DFT (LDA) predicts that the neutral N vacancy (VN) (next to 3 Mo and 3 W) in MoW<sub>2</sub>Ta<sub>2</sub>N<sub>5</sub> [P-6m2, No. 187] (40-atom supercell, elemental reference states) (remark: doubtful: it includes the strain energy of another functional's geometry) has a formation energy E<sub>f</sub> of 1.6 eV. DFT (r2SCAN) gives the neutral In vacancy (VIn) (next to 1 P and 3 Sb) in ordered InP<sub>0.5</sub>Sb<sub>0.5</sub> [Ima2, No. 46] (32-atom supercell, elemental reference states) a formation energy E<sub>f</sub> of 2.4 eV. hybrid DFT (HSE06) gives neutral Cu in an interstitial position (Cu<sub>i</sub>) in Ga<sub>3</sub>In<sub>4</sub>N<sub>7</sub> [R3m, No. 160] (42-atom supercell, elemental reference states) (remark: doubtful: it includes the strain energy of another functional's geometry) a formation energy E<sub>f</sub> of 3.4 eV. DFT (PBEsol) gives neutral Sn on the Ag site (SnAg) (site 4 of 7) in ordered Ag<sub>7</sub>Sn<sub>0.5</sub>Ge<sub>0.5</sub> [Amm2, No. 38] (32-atom supercell, elemental reference states) a formation energy E<sub>f</sub> of -0.1 eV. PBEsol+D3(BJ) gives a neutral Ga-on-Al antisite (site 2 of 5) in GaAl5As3Sb3 [Cm] (24-atom cell, from the pure elements) (remark: doubtful: it includes the strain energy of another functional's geometry) a formation energy E<sub>f</sub> of -0.1 eV. mBEEF predicts that a neutral Mg-on-Hf antisite in MgHfAl2 [P4/mmm] (32-atom cell, from the pure elements) (remark: doubtful: it includes the strain energy of another functional's geometry) has a formation energy E<sub>f</sub> of 1.3 eV. hybrid DFT (HSE06) gives the neutral Zr vacancy (VZr) in AgNi<sub>4</sub>Zr [F-43m, No. 216] (24-atom supercell, elemental reference states) (remark: doubtful: it includes the strain energy of another functional's geometry) a formation energy E<sub>f</sub> of 3.9 eV. DFT (r2SCAN) gives the neutral Sn self-interstitial (Sn<sub>i</sub>) in Pt<sub>2</sub>SnNbS<sub>8</sub> [C2/m, No. 12] (24-atom supercell, elemental reference states) (remark: doubtful: it includes the strain energy of another functional's geometry) a formation energy E<sub>f</sub> of 1.4 eV. rev-vdW-DF2 predicts that the neutral Al vacancy (VAl) (next to 2 Ag and 10 Al) in Al<sub>4</sub>CuAg<sub>2</sub> [Imm2, No. 44] (35-atom supercell, elemental reference states) (remark: doubtful: it includes the strain energy of another functional's geometry) has a formation energy E<sub>f</sub> of 0.3 eV. DFT (r2SCAN) gives the neutral Te vacancy (VTe) in Lu<sub>2</sub>Te<sub>3</sub> (lutetium(III) telluride) [R-3, No. 148] (30-atom supercell, Te-rich conditions) a formation energy E<sub>f</sub> of 4.3 eV. PBEsol+D3(BJ) gives a neutral P vacancy (site 3 of 3) in In8P3Sb5 [R3m] (48-atom cell, from the pure elements) (remark: doubtful: it includes the strain energy of another functional's geometry) a formation energy E<sub>f</sub> of 2.3 eV. MACE-MPA-0 (machine-learned potential) predicts that neutral Co on the Pd site (CoPd) in Ni<sub>2</sub>PdCo<sub>3</sub> [P-6m2, No. 187] (54-atom supercell, elemental reference states) has a formation energy E<sub>f</sub> of -0.5 eV. SevenNet-l3i5 (machine-learned potential) gives the neutral Ga vacancy (VGa) in ordered In<sub>0.6</sub>Ga<sub>0.4</sub>N [Imm2, No. 44] (30-atom supercell, elemental reference states) a formation energy E<sub>f</sub> of 7.1 eV. DFT (r2SCAN) gives neutral Sc on the Sb site (ScSb) (site 1 of 3) in Sc<sub>4</sub>Sb<sub>3</sub>Se [Pmm2, No. 25] (32-atom supercell, elemental reference states) a formation energy E<sub>f</sub> of 4.3 eV. hybrid DFT (HSE06) gives the neutral Si vacancy (VSi) in Mg<sub>4</sub>BaGe<sub>2</sub>Si [P4/mmm, No. 123] (32-atom supercell, elemental reference states) (remark: doubtful: it includes the strain energy of another functional's geometry) a formation energy E<sub>f</sub> of 2.0 eV. r²SCAN+rVV10 predicts that the neutral In self-interstitial (In<sub>i</sub>) in ordered In<sub>0.25</sub>Ga<sub>0.75</sub>As [Pm, No. 6] (32-atom supercell, elemental reference states) (remark: doubtful: a label or description may not fit the structure that was computed) has a formation energy E<sub>f</sub> of 2.9 eV. WC predicts that the neutral Nb vacancy (VNb) in Al<sub>2</sub>Nb<sub>2</sub>Ti<sub>3</sub>C<sub>3</sub> [R-3m, No. 166] (40-atom supercell, elemental reference states) (remark: doubtful: it includes the strain energy of another functional's geometry) has a formation energy E<sub>f</sub> of 5.0 eV. PET-MAD-S 1.6 (machine-learned potential) gives neutral Pt on the Ge site (PtGe) in ordered Pt<sub>2</sub>Ge<sub>0.5</sub>Si<sub>0.5</sub> [P4/mmm, No. 123] (24-atom supercell, elemental reference states) a formation energy E<sub>f</sub> of 2.4 eV. r²SCAN+SOC gives a neutral Y-on-Pd antisite (next to 4 Ca and 8 Pd) in CaYPd6 [P4/mmm] (32-atom cell, from the pure elements) (remark: doubtful: it includes the strain energy of another functional's geometry) a formation energy E<sub>f</sub> of -0.9 eV. r²SCAN+rVV10 predicts that the neutral Te vacancy (VTe) (site 3 of 7) in ordered W<sub>0.5</sub>Mo<sub>0.5</sub>S<sub>0.25</sub>Te<sub>1.75</sub> [P3m1, No. 156] (36-atom supercell, elemental reference states) has a formation energy E<sub>f</sub> of 2.7 eV. DFT (r2SCAN) gives a neutral H interstitial in SrRhO6At [P312] (27-atom cell, from the pure elements) a formation energy E<sub>f</sub> of 2.4 eV. SevenNet-l3i5 (machine-learned potential) predicts that a neutral P-on-Zn antisite (site 1 of 2) in Zn2SiGeP4 [I-4] (40-atom cell, from the pure elements) has a formation energy E<sub>f</sub> of 2.2 eV. BLYP gives a neutral N interstitial in Pd6InSb [P-6m2] (24-atom cell, from the pure elements) (remark: doubtful: it includes the strain energy of another functional's geometry) a formation energy E<sub>f</sub> of 3.6 eV. DFT (r2SCAN) predicts that neutral Zr on the Ti site (ZrTi) in ordered Zr<sub>0.5</sub>Ti<sub>0.5</sub>AsTe [Imm2, No. 44] (30-atom supercell, elemental reference states) has a formation energy E<sub>f</sub> of -0.7 eV. hybrid DFT (HSE06) predicts that neutral Ta on the Hf site (TaHf) in Ta<sub>2</sub>HfC<sub>2</sub> [Immm, No. 71] (35-atom supercell, elemental reference states) (remark: doubtful: it includes the strain energy of another functional's geometry) has a formation energy E<sub>f</sub> of 0.7 eV. hybrid DFT (HSE06) predicts that neutral Ar in an interstitial position (Ar<sub>i</sub>) in Ti<sub>3</sub>N [P6<sub>3</sub>22, No. 182] (24-atom supercell, N-rich conditions) (remark: doubtful: it includes the strain energy of another functional's geometry) has a formation energy E<sub>f</sub> of 6.9 eV. hybrid DFT (HSE06) predicts that the neutral Ge vacancy (VGe) in Ba<sub>3</sub>Ge<sub>2</sub>Si<sub>2</sub> [Immm, No. 71] (35-atom supercell, elemental reference states) (remark: doubtful: it includes the strain energy of another functional's geometry) has a formation energy E<sub>f</sub> of 1.6 eV. PET-OMat-S (machine-learned potential) predicts that a neutral Ge vacancy in MgY2GeO6 [R-3] (40-atom cell, from the pure elements) has a formation energy E<sub>f</sub> of 9.7 eV. hybrid DFT (HSE06) predicts that neutral H in an interstitial position (H<sub>i</sub>) in Mo<sub>8</sub>Ti [I4/mmm, No. 139] (27-atom supercell, Ti-rich conditions) (remark: doubtful: it includes the strain energy of another functional's geometry) has a formation energy E<sub>f</sub> of -0.1 eV. r²SCAN+D3(BJ) gives neutral N in an interstitial position (N<sub>i</sub>) in Ga<sub>12</sub>TiY<sub>3</sub> [P4/mmm, No. 123] (32-atom supercell, elemental reference states) a formation energy E<sub>f</sub> of 0.5 eV. DFT (PBEsol) gives neutral In on the P site (InP) (site 4 of 6) in ordered In<sub>0.875</sub>Ga<sub>0.125</sub>P<sub>0.75</sub>As<sub>0.25</sub> [Pm, No. 6] (32-atom supercell, elemental reference states) (remark: doubtful) a formation energy E<sub>f</sub> of 2.1 eV. hybrid DFT (HSE06) gives the neutral Nb vacancy (VNb) in Al<sub>2</sub>Co<sub>4</sub>NbTi [P-4m2, No. 115] (32-atom supercell, elemental reference states) (remark: doubtful: it includes the strain energy of another functional's geometry) a formation energy E<sub>f</sub> of 1.1 eV.